DFT results

Within r²SCAN+D3(BJ)-ATM, the (11-20) surface of SnGe4Si (space group P3m1) (4.1 Å film, hydrogen-capped) is found to have an electron affinity of 2.88 eV.
Measurements on GaSe (phase not stated) find an electron affinity of 3.35 eV. An isolated sheet of delta-GaSe (2-layer-thick film) was studied in DFT (LDA), where its electron affinity equals 4.26 eV.
An isolated sheet of rhombohedral ordered GaTe₀.₅Se₀.₅ (space group No. 160) (3-layer-thick film) was studied in DFT-r2SCAN (remark: doubtful), where its electron affinity equals 3.71 eV.
An isolated sheet of tetragonal MgPb₃O₄ (space group No. 107) (2-layer-thick film) was studied in HSE06@PBE (remark: doubtful), where its electron affinity equals 1.67 eV.
a (101̄0)-oriented wurtzite SiC surface (H-passivated thin film, t = 10.7 Å) was studied in DFT (LDA), where its electron affinity equals 2.24 eV.
Within DFT-r2SCAN, a (100)-oriented tetragonal SiGe₅ surface (space group No. 119) (H-passivated thin film, t = 6.0 Å) is found to have an electron affinity of 3.04 eV.
Within DFT (LDA), a (112̄0)-oriented rhombohedral ordered Cd₀.₈Hg₀.₂S surface (space group No. 160) (film thickness 8.4 Å) is found to have an electron affinity of 4.75 eV.
Within PBEsol+D3, a (100)-oriented monoclinic ordered GaP₀.₅As₀.₅ surface (space group No. 12) (film thickness 19.7 Å) is found to have an electron affinity of 4.52 eV.